Relaxed structures from a DFT study of an As dangling bond (backed by two Ga and one As) near the interface of Al2O3 on As-terminated GaAs(001)

They can include metastable forms and reference structures, such as a clean host or a free molecule. Learned potentials proposed many of the starting structures, and made any amorphous part.

A reaction's end (Al56As56Ga48H5O79, net moment 1 μB), relaxed in r2SCAN:
244
Lattice="11.3358 0 0 0 11.3358 0 -0.0883 -0.3394 31.3893" pbc="T T T"
As 9.628 3.458 0.055
As 3.643 3.507 0.271
As 1.133 6.521 0.279
As 7.558 7.312 0.295
As 0.887 0.403 0.382
H 0.07 5.468 0.539
As 10.345 10.018 0.55
As 4.877 10.149 0.735
As 6.589 0.584 0.915
Ga 8.603 5.286 1.395
Ga 11.188 2.519 1.618
Ga 5.409 2.676 1.746
Ga 2.729 5.267 1.693
Ga 0.065 8.07 1.814
Ga 5.927 8.181 1.874
Ga 2.786 11.021 1.878
Ga 8.608 10.938 2.079
As 7.107 3.97 2.993
As 4.276 6.732 3.038
As 9.873 6.676 3.116
As 1.348 3.843 3.151
As 1.482 9.482 3.24
As 4.161 1.163 3.276
As 9.975 1.158 3.29
As 7.181 9.534 3.448
Ga 5.694 5.325 4.488
Ga 8.454 2.574 4.566
Ga 11.312 5.294 4.552
Ga 2.916 8.07 4.603
Ga 0.051 10.969 4.623
Ga 2.755 2.542 4.676
Ga 8.592 8.04 4.711
Ga 5.647 11.038 4.654
As 7.103 1.115 6.011
As 4.279 3.945 5.983
As 9.904 3.92 6.019
As 1.451 6.677 5.981
As 7.079 6.673 6.035
As 9.999 9.533 6.041
As 4.266 9.554 6.024
As 1.427 1.047 6.068
Ga -0.011 2.477 7.431
Ga 5.681 2.523 7.416
Ga 2.87 5.317 7.436
Ga 0.088 8.115 7.429
Ga 5.703 8.151 7.429
Ga 8.544 10.985 7.396
Ga 8.512 5.301 7.468
Ga 2.865 10.969 7.465
As 9.94 1.046 8.848
As 4.302 1.079 8.836
As 1.445 3.882 8.829
As 4.285 6.744 8.849
As 9.976 6.722 8.834
As 7.142 9.567 8.821
As 7.103 3.886 8.871
As 1.469 9.527 8.869
Ga 8.572 8.15 10.237
Ga 5.753 11.015 10.236
Ga 2.874 2.484 10.254
Ga 8.527 2.459 10.266
Ga 0.033 5.286 10.261
Ga 5.712 5.344 10.263
Ga 2.895 8.141 10.303
Ga 0.026 10.941 10.251
As 1.465 1.019 11.624
As 4.365 9.59 11.642
As 7.162 1.05 11.718
As 4.302 3.925 11.658
As 9.929 3.88 11.674
As 1.457 6.691 11.679
As 7.189 6.722 11.665
As 9.939 9.55 11.701
Ga -0.007 2.388 13.009
Ga 5.839 8.217 13.034
Ga 2.946 11.001 13.044
Ga 5.766 2.557 13.062
Ga 2.882 5.298 13.118
Ga 0.007 8.077 13.075
Ga 8.544 5.29 13.157
Ga 8.564 10.963 13.185
As 1.486 9.535 14.346
As 4.337 1.174 14.423
As 1.419 3.753 14.389
As 4.418 6.817 14.393
As 9.997 1.049 14.57
As 7.128 3.889 14.623
As 9.96 6.689 14.581
As 7.141 9.557 14.644
Ga 2.949 8.22 15.776
Ga 2.867 2.473 15.918
Ga -0.017 5.067 15.873
Ga 5.593 5.332 15.95
Ga 0.205 10.959 15.862
Ga 5.703 11.143 15.893
Ga 8.606 2.463 16.058
Ga 8.652 8.186 16.095
As 2.13 6.077 16.721
As 3.758 10.198 17.137
As 10.556 9.213 17.192
As 1.929 0.626 17.345
As 3.78 4.368 17.306
As 7.123 1.019 17.503
As 10.159 3.654 17.496
As 7.065 6.727 17.501
H 6.091 2.127 17.72
H 0.715 7.089 18.515
Al 8.62 5.178 18.597
O 0.599 6.254 18.997
H 10.896 6.202 19.184
Al 10.053 9.848 19.409
Al 4.227 10.286 19.507
O 9.647 6.13 19.727
Al 6.356 7.424 19.726
O 8.435 10.196 20.017
O 5.306 0.324 20.07
O 5.062 8.768 20.053
O 8.134 4.339 20.173
O 10.837 8.355 20.162
O 2.576 10.399 20.206
Al 7.26 0.127 20.278
O 2.674 2.025 20.289
O 2.264 7.629 20.276
O 5.412 3.268 20.422
Al 1.193 9.137 20.45
O 0.062 10.681 20.393
Al 1.448 0.61 20.458
O 5.094 6.279 20.457
O 8.195 1.623 20.581
Al 4.392 1.803 20.577
O 0.205 1.973 20.638
Al 1.42 5.98 20.617
O 2.745 4.734 20.741
Al 7.171 3.078 20.838
O 0.235 4.606 20.802
Al 3.934 7.591 20.757
O 7.69 7.799 20.82
Al 1.467 3.307 20.981
Al 9.8 4.739 21.01
Al 9.516 7.463 21.018
Al 4.492 4.722 21.112
Al 9.932 1.666 21.314
Al 7.789 9.219 21.966
O 9.608 3.257 22.118
O 7.18 10.909 22.106
O 9.598 6.065 22.21
O 1.049 9.127 22.225
O 1.724 0.641 22.317
O 4.358 1.682 22.345
O 9.514 8.923 22.251
O 1.263 6.409 22.435
Al 10.876 10.121 22.431
O 10.088 0.398 22.513
O 3.748 7.706 22.497
O 6.939 2.921 22.614
O 4.752 4.534 22.835
O 1.476 3.451 22.917
Al 3.355 0.388 23.035
Al 2.029 7.91 23.017
O 4.108 10.246 22.982
O 6.622 8.529 23.229
Al 4.881 8.81 23.331
Al 5.378 2.608 23.449
Al 8.489 3.061 23.46
Al 1.316 1.82 23.608
Al 1.257 5.101 23.631
Al 7.464 0.225 23.756
Al 9.463 5.939 23.938
O 11.143 10.337 24.231
O 8.58 1.545 24.258
O 5.963 0.934 24.369
O 8.43 4.51 24.406
O 2.717 1.137 24.519
O 8.688 7.395 24.503
Al 9.996 0.417 24.568
O 11.258 1.804 24.631
Al 4.529 5.067 24.573
O 11.051 5.382 24.625
O 2.692 5.646 24.56
O 8.594 10.418 24.582
O 2.011 8.472 24.689
O 4.906 3.336 24.948
Al 6.679 7.673 24.88
O 6.227 5.939 25.041
O 4.877 8.249 24.999
Al 9.068 8.898 25.368
Al 0.735 9.511 25.416
Al 3.424 9.021 25.844
Al 7.444 4.907 25.869
Al 5.582 0.375 26.015
O 4.218 10.604 25.986
Al 2.827 0.55 26.204
O 7.522 8.537 26.301
O 10.683 8.747 26.316
Al -0.056 1.988 26.415
Al 2.664 6.057 26.352
O 1.882 10.34 26.403
O 10.257 0.519 26.523
O 4.067 5.043 26.467
Al 10.787 5.119 26.453
O 8.964 5.625 26.626
Al 4.676 3.401 26.726
O 4.432 1.532 26.846
O 1.675 1.874 26.824
O 6.964 0.081 26.945
O 10.585 3.479 26.969
O 6.497 3.846 26.978
O 1.077 5.636 26.966
O 3.112 7.686 26.986
Al 7.676 8.397 28.021
Al 11.079 8.682 28.133
Al 10.298 0.314 28.294
O 3.718 3.161 28.427
Al 8.811 5.653 28.41
O 7.387 6.725 28.493
Al 1.708 2.368 28.567
O 9.369 8.599 28.646
Al 6.916 0.145 28.662
O 11.176 1.777 28.723
Al 6.775 3.575 28.747
O 10.516 5.508 28.729
O 1.006 7.624 28.71
O 0.169 10.342 28.672
Al 4.419 1.404 28.755
Al 2.933 7.704 28.778
O 8.446 4.017 28.886
Al 1.011 5.743 28.914
O 5.115 -0.233 29
O 6.206 1.935 29.009
O 8.773 0.004 29.135
O 2.637 0.889 29.059
Al 10.522 3.545 29.086
O 1.045 3.898 29.148
O 2.878 5.898 29.089
O 7.066 9.531 29.249
O 4.82 7.782 29.299
O 5.627 4.861 29.41
O 2.931 9.429 29.382
Al 3.869 4.492 29.642
Al 1.735 10.742 29.554
Al 4.756 9.543 29.735
Al 6.082 6.564 29.753
Al 8.763 9.719 29.991
H 6.875 0.412 30.847

A reaction's end (Al56As56Ga48H5O79, net moment 1 μB), relaxed in r2SCAN:
244
Lattice="11.3358 0 0 0 11.3358 0 -0.0883 -0.3394 31.3893" pbc="T T T"
As 9.581 3.429 0.179
As 3.633 3.53 0.276
As 1.149 6.547 0.307
As 7.525 7.294 0.334
As 0.868 0.402 0.397
H 0.081 5.491 0.536
As 10.32 10.022 0.56
As 4.853 10.143 0.738
As 6.561 0.581 0.93
Ga 8.552 5.292 1.462
Ga 11.177 2.496 1.7
Ga 2.715 5.267 1.719
Ga 5.375 2.674 1.761
Ga 0.038 8.066 1.838
Ga 5.888 8.168 1.893
Ga 2.758 11.009 1.894
Ga 8.573 10.929 2.092
As 7.063 3.954 3.037
As 4.24 6.726 3.079
As 9.842 6.677 3.15
As 1.332 3.843 3.188
As 9.934 1.131 3.336
As 4.128 1.153 3.292
As 1.444 9.479 3.268
As 7.142 9.525 3.465
Ga 5.648 5.309 4.526
Ga 8.409 2.555 4.603
Ga 11.272 5.283 4.582
Ga 2.864 8.059 4.636
Ga 2.722 2.521 4.705
Ga 8.543 8.031 4.737
Ga 0.009 10.947 4.664
Ga 5.605 11.024 4.675
As 7.051 1.097 6.046
As 4.235 3.922 6.021
As 9.857 3.909 6.048
As 1.395 6.668 6.021
As 1.383 1.034 6.099
As 7.033 6.66 6.065
As 4.216 9.544 6.05
As 9.944 9.518 6.076
Ga 8.485 10.965 7.431
Ga 5.628 2.496 7.46
Ga 11.275 2.462 7.457
Ga 2.815 5.295 7.461
Ga 8.457 5.283 7.498
Ga 0.016 8.098 7.472
Ga 5.643 8.13 7.454
Ga 2.812 10.951 7.497
As 9.884 1.034 8.872
As 4.242 1.052 8.881
As 1.389 3.867 8.859
As 7.048 3.869 8.907
As 4.223 6.721 8.873
As 9.896 6.707 8.882
As 1.405 9.513 8.899
As 7.074 9.544 8.852
Ga 8.476 2.439 10.297
Ga 2.812 2.466 10.29
Ga -0.026 5.274 10.284
Ga 5.641 5.318 10.293
Ga 2.816 8.105 10.321
Ga 8.466 8.12 10.291
Ga 11.3 10.932 10.278
Ga 5.681 10.968 10.281
As 1.398 1.01 11.662
As 7.095 1.025 11.732
As 4.232 3.91 11.697
As 9.877 3.875 11.699
As 1.391 6.665 11.718
As 7.063 6.702 11.737
As 4.275 9.528 11.679
As 9.867 9.529 11.71
Ga -0.035 2.422 13.049
Ga 5.702 2.526 13.079
Ga 11.264 8.069 13.088
Ga 2.873 10.961 13.057
Ga 2.81 5.272 13.173
Ga 8.465 5.265 13.169
Ga 5.636 8.117 13.15
Ga 8.49 10.93 13.185
As 4.274 1.117 14.412
As 1.409 9.505 14.375
As 9.916 1.064 14.537
As 1.4 3.747 14.482
As 7.067 3.864 14.623
As 4.213 6.737 14.614
As 9.895 6.664 14.587
As 7.018 9.526 14.618
Ga 0.201 11.059 15.771
Ga -0.036 5.096 15.915
Ga 5.634 11.115 15.907
Ga 2.894 2.423 15.962
Ga 5.489 5.162 16.036
Ga 8.43 8.066 16.001
Ga 2.668 8.156 15.992
Ga 8.544 2.453 16.053
As 10.153 9.492 17.076
As 1.9 6.07 17.171
H 11.212 8.414 17.194
As 3.689 10.175 17.154
As 1.86 0.603 17.363
As 7.108 0.968 17.491
As 10.134 3.61 17.474
As 4.074 3.875 17.504
As 7.014 6.64 17.496
H 6.072 2.076 17.73
Al 8.674 5.186 18.583
H 11.268 6.175 18.778
O 0.914 6.251 18.81
Al 10.089 9.876 19.444
Al 4.271 10.3 19.5
O 9.751 6.132 19.642
Al 6.402 7.433 19.703
O 10.919 8.366 20.019
O 5.124 8.786 20.037
O 8.472 10.226 19.996
O 5.346 0.339 20.061
O 8.192 4.367 20.165
O 2.618 10.408 20.188
Al 7.29 0.146 20.277
O 2.722 2.03 20.262
O 2.346 7.648 20.27
Al 1.501 0.618 20.434
Al 1.26 9.13 20.404
O 0.108 10.691 20.364
Al 4.448 1.841 20.538
O 5.491 3.293 20.451
Al 1.505 5.987 20.531
O 5.159 6.296 20.459
O 8.238 1.638 20.576
O 0.258 1.982 20.632
O 0.314 4.625 20.74
O 2.823 4.738 20.71
Al 7.242 3.108 20.849
Al 4.005 7.61 20.758
O 7.759 7.811 20.759
Al 1.532 3.321 20.943
Al 9.881 4.763 20.942
Al 9.594 7.454 20.9
Al 4.559 4.739 21.111
Al 9.981 1.684 21.304
Al 7.854 9.211 21.934
O 9.67 3.283 22.093
O 9.662 6.093 22.135
O 9.594 8.92 22.149
O 7.229 10.902 22.091
O 1.091 9.12 22.176
O 1.798 0.63 22.286
O 4.412 1.716 22.319
O 1.342 6.414 22.37
Al 10.935 10.12 22.396
O 10.131 0.386 22.475
O 3.813 7.719 22.493
O 7.004 2.96 22.624
O 4.801 4.557 22.84
O 1.538 3.461 22.875
O 4.191 10.265 22.942
Al 3.435 0.404 23.009
Al 2.083 7.916 22.974
O 6.683 8.517 23.201
Al 4.946 8.824 23.317
Al 5.426 2.65 23.43
Al 1.391 1.824 23.55
Al 8.562 3.089 23.453
Al 1.322 5.119 23.567
Al 7.502 0.239 23.734
Al 9.516 5.981 23.857
O 8.637 1.551 24.22
O 11.168 10.302 24.196
O 6.004 0.951 24.348
O 8.508 4.55 24.392
Al 10.04 0.403 24.51
O 2.777 1.153 24.491
O -0.013 1.751 24.538
O 11.113 5.445 24.532
O 8.751 7.418 24.472
Al 4.574 5.085 24.58
O 2.723 5.651 24.551
O 2.061 8.484 24.648
O 8.63 10.419 24.553
O 4.956 3.352 24.946
Al 6.735 7.681 24.867
O 6.288 5.95 25.046
O 4.936 8.265 24.987
Al 9.119 8.912 25.359
Al 0.778 9.505 25.387
Al 3.465 9.023 25.819
Al 7.521 4.928 25.868
Al 5.608 0.39 25.989
O 4.25 10.612 25.953
Al 2.857 0.554 26.177
Al -0.015 1.995 26.299
Al 10.832 5.106 26.316
Al 2.673 6.056 26.346
O 7.582 8.529 26.296
O 10.728 8.764 26.305
O 1.917 10.342 26.375
O 10.306 0.535 26.487
O 4.094 5.057 26.46
O 9.046 5.646 26.648
Al 4.72 3.417 26.723
O 10.626 3.48 26.726
O 4.453 1.538 26.829
O 1.683 1.852 26.818
O 6.983 0.085 26.925
O 6.552 3.87 26.974
O 1.067 5.654 26.962
O 3.125 7.693 26.964
Al 7.725 8.39 28.022
Al 11.115 8.724 28.118
Al 10.314 0.381 28.263
O 3.763 3.176 28.41
Al 8.873 5.623 28.429
O 7.449 6.72 28.518
Al 6.928 0.155 28.641
Al 1.664 2.366 28.555
O 9.413 8.631 28.638
Al 4.428 1.419 28.739
Al 6.805 3.58 28.747
O 1.016 7.637 28.701
O 0.187 10.395 28.66
O 11.142 1.857 28.757
Al 2.944 7.714 28.761
O 8.48 3.995 28.921
O 10.535 5.464 28.907
Al 1.016 5.749 28.905
O 5.126 -0.226 28.991
O 6.223 1.94 28.995
O 8.793 0.047 29.107
O 2.638 0.917 29.069
O 2.885 5.909 29.07
O 1.082 3.905 29.198
O 7.108 9.546 29.234
O 4.842 7.795 29.283
Al 10.55 3.577 29.36
O 5.646 4.869 29.402
O 2.935 9.441 29.372
Al 3.883 4.501 29.628
Al 1.746 10.763 29.562
Al 6.106 6.569 29.748
Al 4.756 9.553 29.731
Al 8.804 9.771 29.956
H 6.854 0.404 30.862

A reaction's end (Al56As56Ga48H5O79, net moment 1 μB), relaxed in r2SCAN:
244
Lattice="11.3358 0 0 0 11.3358 0 -0.0883 -0.3394 31.3893" pbc="T T T"
As 9.629 3.471 0.054
As 3.642 3.516 0.274
As 1.131 6.529 0.275
As 7.558 7.325 0.295
As 0.885 0.411 0.38
H 0.068 5.477 0.541
As 10.343 10.028 0.554
As 4.874 10.161 0.734
As 6.587 0.595 0.913
Ga 8.603 5.3 1.396
Ga 11.186 2.533 1.619
Ga 5.407 2.687 1.748
Ga 2.728 5.28 1.69
Ga 0.064 8.082 1.812
Ga 5.925 8.195 1.873
Ga 2.782 11.034 1.88
Ga 8.604 10.952 2.078
As 7.103 3.986 2.994
As 4.271 6.749 3.036
As 9.87 6.693 3.118
As 1.345 3.86 3.15
As 1.476 9.497 3.244
As 4.156 1.177 3.278
As 9.97 1.174 3.289
As 7.175 9.55 3.447
Ga 5.688 5.344 4.488
Ga 8.45 2.592 4.567
Ga 11.308 5.311 4.553
Ga 2.911 8.087 4.604
Ga 0.043 10.988 4.624
Ga 2.75 2.559 4.676
Ga 8.585 8.059 4.712
Ga 5.642 11.054 4.655
As 7.095 1.135 6.012
As 9.897 3.941 6.021
As 4.27 3.966 5.984
As 1.443 6.697 5.983
As 7.07 6.695 6.036
As 4.258 9.573 6.026
As 9.983 9.561 6.042
As 1.417 1.068 6.07
Ga -0.019 2.499 7.436
Ga 5.672 2.544 7.414
Ga 2.862 5.338 7.441
Ga 0.075 8.142 7.421
Ga 5.693 8.172 7.434
Ga 8.53 11.011 7.408
Ga 8.503 5.324 7.466
Ga 2.856 10.991 7.465
As 4.292 1.103 8.834
As 1.435 3.905 8.836
As 9.963 6.755 8.827
As 7.124 9.593 8.832
As 9.927 1.078 8.859
As 7.091 3.91 8.868
As 4.273 6.767 8.856
As 1.45 9.553 8.862
Ga 8.561 8.175 10.242
Ga 5.729 11.041 10.249
Ga 2.868 2.504 10.259
Ga 8.513 2.496 10.278
Ga 0.021 5.325 10.251
Ga 5.705 5.365 10.265
Ga 2.868 8.166 10.296
Ga 0.016 10.966 10.253
As 1.451 1.047 11.629
As 4.31 9.626 11.643
As 7.149 1.077 11.723
As 9.906 3.949 11.671
As 4.294 3.95 11.662
As 1.44 6.718 11.684
As 7.173 6.752 11.669
As 9.926 9.582 11.703
Ga -0.025 2.45 12.971
Ga 5.792 8.248 13.002
Ga 5.755 2.581 13.069
Ga 2.873 5.327 13.121
Ga -0.014 8.107 13.075
Ga 2.902 11.026 13.083
Ga 8.528 5.346 13.192
Ga 8.556 10.997 13.196
As 4.329 1.193 14.437
As 1.42 3.771 14.379
As 4.414 6.834 14.392
As 1.453 9.522 14.4
As 10.027 1.102 14.531
As 7.128 3.905 14.635
As 9.964 6.754 14.631
As 7.098 9.56 14.595
Ga -0.007 5.087 15.848
Ga 2.966 8.226 15.793
Ga 2.862 2.493 15.928
Ga 0.197 10.982 15.881
Ga 5.721 11.159 15.888
Ga 5.586 5.338 15.95
Ga 8.607 2.452 16.061
Ga 8.587 8.235 16.106
As 2.127 6.101 16.736
As 9.673 10.127 17.136
As 3.764 10.216 17.135
As 3.775 4.383 17.314
As 1.924 0.636 17.36
As 7.098 1.056 17.525
As 10.176 3.682 17.485
As 7.058 6.724 17.5
H 6.011 2.15 17.68
Al 8.628 5.188 18.61
H 0.079 5.566 18.686
O 0.68 6.274 18.98
H 0.093 7.088 19.097
Al 10.022 9.843 19.425
Al 4.227 10.258 19.503
Al 6.357 7.395 19.728
O 9.615 6.106 19.757
O 10.877 8.3 19.973
O 5.054 8.739 20.049
O 5.297 0.292 20.085
O 8.139 4.285 20.149
O 8.392 10.13 20.12
O 2.565 10.362 20.192
Al 7.24 0.113 20.298
O 2.675 1.985 20.298
O 2.26 7.583 20.3
O 5.416 3.236 20.426
Al 1.213 9.103 20.443
O 0.046 10.627 20.432
Al 1.446 0.573 20.46
O 5.096 6.247 20.453
O 8.207 1.587 20.59
Al 4.393 1.777 20.584
O 0.207 1.931 20.64
O 2.759 4.687 20.749
Al 1.44 5.924 20.65
Al 7.178 3.043 20.833
O 0.25 4.558 20.784
Al 3.937 7.556 20.758
O 7.687 7.754 20.823
Al 1.475 3.261 20.992
Al 9.805 4.729 20.994
Al 9.515 7.412 20.983
Al 4.507 4.691 21.114
Al 9.932 1.648 21.323
Al 7.826 9.234 21.895
O 9.616 3.242 22.115
O 7.168 10.91 22.128
O 9.638 6.044 22.216
O 9.57 8.894 22.162
O 1.04 9.063 22.209
O 1.727 0.6 22.323
O 4.358 1.666 22.353
O 1.279 6.363 22.448
Al 10.903 10.112 22.422
O 10.095 0.38 22.522
O 3.766 7.68 22.497
O 6.947 2.899 22.611
O 4.765 4.514 22.837
O 1.481 3.419 22.923
Al 3.366 0.365 23.042
Al 2.046 7.873 23.016
O 4.108 10.221 22.964
O 6.654 8.527 23.204
Al 4.91 8.797 23.308
Al 5.387 2.591 23.451
Al 8.496 3.045 23.457
Al 1.321 1.787 23.612
Al 1.268 5.066 23.653
Al 7.468 0.207 23.769
Al 9.485 5.921 23.94
O 11.159 10.313 24.223
O 8.587 1.53 24.262
O 5.966 0.921 24.378
O 8.441 4.495 24.402
O 2.723 1.114 24.522
O 8.715 7.388 24.487
Al 10.004 0.397 24.563
O 11.264 1.783 24.634
Al 4.548 5.055 24.573
O 11.066 5.36 24.641
O 2.707 5.624 24.565
O 8.614 10.398 24.576
O 2.029 8.458 24.681
Al 6.706 7.664 24.853
O 4.917 3.322 24.95
O 6.244 5.931 25.028
O 4.903 8.244 24.981
Al 9.087 8.882 25.367
Al 0.751 9.491 25.413
Al 3.448 9.001 25.829
Al 7.454 4.896 25.861
Al 5.586 0.362 26.021
O 4.225 10.589 25.987
Al 2.832 0.533 26.21
O 7.54 8.52 26.291
O 10.699 8.731 26.315
Al -0.053 1.972 26.417
Al 2.683 6.042 26.357
O 1.887 10.327 26.403
O 10.264 0.502 26.526
O 4.091 5.036 26.47
Al 10.798 5.11 26.473
O 8.968 5.617 26.618
Al 4.689 3.39 26.727
O 4.436 1.519 26.848
O 1.679 1.861 26.827
O 6.972 0.066 26.944
O 10.59 3.464 26.973
O 6.51 3.836 26.976
O 1.099 5.618 26.967
O 3.131 7.675 26.98
Al 7.683 8.392 28.012
Al 11.089 8.674 28.132
Al 10.303 0.302 28.298
O 3.73 3.155 28.427
Al 8.816 5.65 28.401
O 7.394 6.722 28.492
Al 1.709 2.358 28.57
O 9.377 8.593 28.642
Al 6.923 0.136 28.662
O 11.179 1.766 28.727
Al 6.786 3.57 28.746
O 10.526 5.506 28.698
O 1.019 7.616 28.703
O 0.177 10.333 28.676
Al 4.426 1.399 28.756
Al 2.943 7.699 28.773
O 8.457 4.014 28.883
Al 1.024 5.735 28.911
O 5.122 -0.238 28.999
O 6.215 1.929 29.005
O 8.778 -0.005 29.139
O 2.644 0.884 29.063
Al 10.524 3.535 29.078
O 1.047 3.89 29.149
O 2.888 5.892 29.087
O 7.07 9.524 29.243
O 4.826 7.778 29.299
O 5.64 4.856 29.411
O 2.937 9.423 29.381
Al 3.881 4.487 29.641
Al 1.741 10.736 29.558
Al 4.761 9.539 29.735
Al 6.09 6.562 29.752
Al 8.765 9.706 29.992
H 6.871 0.424 30.845

A reaction's end (Al56As56Ga48H5O79, net moment 1 μB), relaxed in r2SCAN:
244
Lattice="11.3358 0 0 0 11.3358 0 -0.0883 -0.3394 31.3893" pbc="T T T"
As 9.63 3.471 0.061
As 3.639 3.52 0.28
As 1.137 6.538 0.28
As 7.558 7.328 0.297
As 0.886 0.414 0.38
H 0.074 5.486 0.545
As 10.345 10.031 0.558
As 4.874 10.164 0.734
As 6.587 0.598 0.912
Ga 8.606 5.305 1.395
Ga 11.19 2.538 1.622
Ga 5.407 2.692 1.745
Ga 2.731 5.288 1.692
Ga 0.067 8.089 1.814
Ga 5.926 8.201 1.873
Ga 2.783 11.041 1.878
Ga 8.604 10.959 2.076
As 7.102 3.994 2.99
As 4.272 6.758 3.037
As 9.871 6.702 3.118
As 1.346 3.87 3.152
As 1.476 9.506 3.244
As 4.156 1.185 3.276
As 9.969 1.181 3.288
As 7.176 9.558 3.446
Ga 11.309 5.322 4.549
Ga 5.689 5.352 4.484
Ga 8.449 2.601 4.56
Ga 2.912 8.098 4.601
Ga 0.043 10.997 4.622
Ga 2.751 2.569 4.673
Ga 8.586 8.069 4.709
Ga 5.642 11.064 4.65
As 7.094 1.147 6.006
As 4.27 3.978 5.981
As 9.895 3.952 6.011
As 1.442 6.711 5.981
As 7.069 6.706 6.032
As 4.257 9.586 6.02
As 9.982 9.573 6.04
As 1.416 1.08 6.065
Ga -0.021 2.514 7.424
Ga 5.672 2.556 7.409
Ga 2.863 5.353 7.434
Ga 0.075 8.158 7.417
Ga 5.691 8.186 7.424
Ga 8.528 11.026 7.401
Ga 8.505 5.335 7.456
Ga 2.856 11.005 7.458
As 4.289 1.117 8.829
As 9.925 1.097 8.848
As 1.43 3.923 8.824
As 4.273 6.785 8.848
As 9.96 6.768 8.818
As 7.118 9.607 8.822
As 7.093 3.925 8.86
As 1.449 9.572 8.858
Ga 2.86 2.522 10.242
Ga 0.022 5.346 10.24
Ga 8.553 8.188 10.225
Ga 0.015 10.994 10.241
Ga 5.724 11.051 10.242
Ga 8.513 2.512 10.269
Ga 5.71 5.384 10.25
Ga 2.868 8.184 10.288
As 1.442 1.079 11.622
As 4.289 3.972 11.635
As 4.303 9.641 11.643
As 7.146 1.09 11.709
As 9.903 3.974 11.661
As 1.441 6.736 11.676
As 7.165 6.775 11.664
As 9.922 9.597 11.674
Ga -0.024 2.492 12.97
Ga 5.736 2.594 13.034
Ga -0.014 8.142 13.05
Ga 5.773 8.254 13.01
Ga 2.888 5.348 13.104
Ga 2.892 11.053 13.07
Ga 8.531 5.373 13.175
Ga 8.548 10.994 13.168
As 4.322 1.214 14.417
As 1.452 3.796 14.37
As 4.392 6.846 14.414
As 1.443 9.552 14.383
As 10.035 1.091 14.491
As 7.091 3.942 14.59
As 9.965 6.799 14.613
As 7.093 9.572 14.586
Ga 0.184 5.285 15.777
Ga 2.915 8.229 15.792
Ga 5.704 -0.166 15.865
Ga 8.488 2.365 15.911
Ga 2.886 2.522 15.931
Ga 0.195 10.987 15.89
Ga 5.548 5.338 15.968
Ga 8.599 8.282 16.114
As 2.092 6.229 17.034
As 3.765 10.224 17.123
As 9.947 3.922 17.151
As 9.655 10.182 17.156
As 1.942 0.647 17.34
As 3.769 4.388 17.354
As 7.066 1.089 17.491
As 7.049 6.751 17.502
H 5.982 2.194 17.592
H 10.793 3.059 18.062
Al 8.584 5.259 18.677
H 11.271 6.083 18.831
O 0.896 5.977 18.905
Al 10.014 9.836 19.447
Al 4.221 10.253 19.506
O 9.703 6.074 19.749
Al 6.361 7.405 19.743
O 10.847 8.324 20.008
O 5.314 0.285 20.092
O 5.063 8.738 20.054
O 8.373 10.123 20.133
O 8.172 4.272 20.152
O 2.555 10.354 20.175
O 2.682 1.965 20.303
O 2.278 7.587 20.309
Al 7.23 0.093 20.381
O 5.436 3.229 20.434
Al 1.187 9.061 20.418
O 0.042 10.64 20.432
Al 1.449 0.556 20.475
O 5.111 6.244 20.464
O 8.209 1.571 20.593
Al 4.402 1.774 20.589
O 0.208 1.928 20.627
Al 1.443 5.901 20.581
Al 7.195 3.036 20.847
O 2.778 4.66 20.778
Al 3.943 7.551 20.766
O 7.721 7.73 20.812
O 0.253 4.532 20.88
Al 1.497 3.255 21.018
Al 9.837 4.718 21.029
Al 9.567 7.414 20.973
Al 4.518 4.686 21.126
Al 9.944 1.631 21.338
Al 7.838 9.2 21.915
O 9.608 3.221 22.128
O 9.621 6.044 22.216
O 9.572 8.883 22.198
O 1.048 9.067 22.198
O 7.175 10.885 22.168
O 1.733 0.594 22.332
O 4.367 1.659 22.357
O 1.29 6.361 22.428
Al 10.911 10.1 22.423
O 10.099 0.369 22.536
O 3.781 7.668 22.506
O 6.956 2.883 22.622
O 4.79 4.5 22.848
O 1.511 3.395 22.945
Al 3.376 0.354 23.045
Al 2.05 7.867 22.993
O 4.132 10.216 22.955
O 6.659 8.495 23.203
Al 4.917 8.785 23.313
Al 5.389 2.592 23.456
Al 8.5 3.028 23.478
Al 1.334 1.772 23.631
Al 1.278 5.062 23.622
Al 7.474 0.193 23.805
Al 9.484 5.913 23.937
O 11.171 10.305 24.227
O 8.594 1.516 24.285
O 5.969 0.913 24.391
O 8.446 4.485 24.412
O 2.734 1.09 24.532
O 8.713 7.371 24.502
Al 10.015 0.382 24.574
O -0.064 1.77 24.643
Al 4.548 5.044 24.581
O 11.07 5.347 24.623
O 2.71 5.609 24.563
O 8.624 10.386 24.598
O 2.041 8.449 24.668
Al 6.711 7.649 24.861
O 4.912 3.31 24.959
O 6.246 5.918 25.042
O 4.914 8.239 24.988
Al 9.093 8.865 25.377
Al 0.761 9.472 25.409
Al 3.452 8.987 25.829
Al 7.46 4.888 25.872
Al 5.585 0.352 26.03
O 4.229 10.575 25.999
Al 2.834 0.514 26.22
O 7.543 8.508 26.299
O 10.707 8.716 26.316
Al -0.047 1.961 26.425
Al 10.804 5.092 26.444
Al 2.677 6.029 26.35
O 1.89 10.306 26.41
O 10.27 0.492 26.537
O 4.085 5.024 26.478
O 8.983 5.605 26.628
Al 4.687 3.38 26.733
O 1.684 1.844 26.836
O 6.976 0.058 26.949
O 4.437 1.508 26.858
O 10.6 3.457 26.976
O 6.511 3.827 26.982
O 1.089 5.614 26.968
O 3.129 7.66 26.977
Al 7.689 8.38 28.019
Al 11.095 8.668 28.131
Al 10.307 0.296 28.307
O 3.732 3.144 28.435
Al 8.827 5.636 28.41
O 7.404 6.708 28.498
Al 1.715 2.349 28.576
O 9.383 8.587 28.645
Al 6.928 0.127 28.666
O 11.183 1.761 28.737
Al 6.788 3.56 28.75
O 10.528 5.492 28.742
O 1.021 7.607 28.704
O 0.18 10.325 28.683
Al 4.43 1.388 28.761
Al 2.943 7.689 28.771
O 8.459 4 28.886
Al 1.023 5.728 28.911
O 5.127 -0.249 29.003
O 6.218 1.92 29.012
O 8.781 -0.012 29.146
O 2.649 0.874 29.074
Al 10.533 3.533 29.09
O 2.887 5.885 29.09
O 1.057 3.882 29.154
O 7.075 9.514 29.247
O 4.83 7.768 29.298
O 5.641 4.848 29.416
O 2.939 9.412 29.384
Al 3.881 4.482 29.641
Al 1.744 10.726 29.562
Al 4.762 9.529 29.736
Al 6.093 6.553 29.752
Al 8.77 9.698 29.994
H 6.872 0.427 30.846
